1. PdGdSb (10-10) surface [P6<sub>3</sub>mc, hexagonal], 3.9 Å film: HSE06 average DOS within approximately ±0.2 eV of the Fermi level 0.270 states/eV per atom, spin polarization ratio near the Fermi energy 41.44 %, maximum local spin moment 7.173 Bohr magnetons
2. Mg2Ga [R32]: AM05 average DOS within approximately ±0.2 eV of the Fermi level 0.354 states/eV per atom